When a Ga atom (bonded to 5 O; 3.85 Å from the defect) at an O vacancy (charge +2; the missing O was bonded to 2 In and 2 Zn; nearest metals In at 2.2 Å, In at 2.4 Å, Zn at 2.7 Å, Zn at 2.9 Å and Zn at 3.1 Å) in amorphous phase of InGaZnO₄ (270 K/ps quench) is calculated with HSE06 on r2SCAN geometries (remark: such values missed their lab check; a learned potential made the glass), the C_Q(⁷¹Ga) is 15.2 MHz.
When a Ru atom (in O4Ru; bonded to 4 O) of reacted RuO4 (turned into CH3O4Ru (with CH3 from the slab, on Si)) on CH₃-functionalized a-SiO₂ with 4.1 Si-CH₃ sites per nm² (θ = 0.69 nm⁻²) is calculated with HSE06 ΔSCF on r2SCAN+rVV10 geometries (remark: its lab check passed, but had no case like this; one small patch, and a learned potential made the glass; its calibration, in a metal, may not carry over; other products may be lower; less sure, as electrons probably drifted into a level that the hole pulls down; functionals disagree widely; less sure for a transition metal in a compound), the Ru 3d5/2 BE (vs. E_vac of the adsorbate-free surface, one-point calibration to experiment) is 291.91 eV.
We ran r2SCAN with semicore states on an O atom (bonded to 2 In and 2 Zn at 1.93 to 2.24 Å) in amorphous In-Ga-Zn-O (In:Ga:Zn = 4:2:3) (non-defective cell, melt-quench realization 2) (remark: such values missed their lab check; a learned potential made the glass; the sign means little, as η is near 1) and found that its ¹⁷O QCC (C_Q) is -2.08 MHz.
We ran harmonic transition-state theory on RPBE//rev-vdW-DF2 on the reaction SiH2F* → SiHF* + H* on Mo/Si-terminated tetragonal MoSi2(110) and found that its base-10 logarithm of the forward reaction rate constant in s⁻¹ at 200 °C is 9.6, its base-10 logarithm of the forward reaction rate constant in s⁻¹ at 300 °C is 10.2, its base-10 logarithm of the forward reaction rate constant in s⁻¹ at 400 °C is 10.7 and its log10(k_rev/s⁻¹) at 300 °C, per site at unit coverages is 9.4.
When adsorbed Sb atom (Sb_ad) on free-standing monolayer 1T-HfSe₂ is calculated with dielectric-dependent range-separated hybrid r2SCAN (remark: depends on the cell's size; such values missed their lab check), the (0/−1) CTL above the VBM is 1.70 eV, the (0/−1) CTL below the CBM is 0.36 eV and the charge-state transition energy E(0/-1) on the absolute vacuum scale is -4.80 eV.
We ran LAK on r2SCAN geometries on an O atom (bonded to 1 Ga and 2 Zn; 3.65 Å from the defect) at an O vacancy holding one H (charge -1; as H on metal; the missing O was bonded to 2 Ga and 1 Zn; nearest metals Ga at 1.3 Å, Ga at 2.0 Å, Zn at 2.1 Å, Ga at 3.1 Å and Ga at 3.3 Å) in amorphous oxide of Ga and Zn in the atomic ratio 2:1 (remark: such values missed their lab check; a learned potential made the glass; metals trap two of the electrons, and in HSE06 such forms are almost never as stable as charge +1) and found that its ¹⁷O QCC (C_Q) is 5.11 MHz.
When gaseous RhCp(chd) (name: (1,3-cyclohexadiene)(cyclopentadienyl)rhodium) is calculated with binary-encounter-Bethe (BEB) theory on Hartree-Fock orbitals with an ωB97M-V threshold (remark: not checked against measurements; Hartree-Fock's electronic state may differ from DFT's), the ⟨σ_ion v⟩ for Maxwellian electrons at kT_e = 2 eV is 1.4e-15 m³/s, the ⟨σ_ion v⟩ for Maxwellian electrons at kT_e = 3 eV is 8.5e-15 m³/s, the ⟨σ_ion v⟩ for Maxwellian electrons at kT_e = 5 eV is 4.6e-14 m³/s and the ⟨σ_ion v⟩ for Maxwellian electrons at kT_e = 10 eV is 2.2e-13 m³/s.
We ran rev-vdW-DF2 on the O-adatom defect on free-standing monolayer PdSe₂ in the pentagonal phase and found that its thermodynamically stable charge state with the Fermi level at mid-gap is 0.00 e.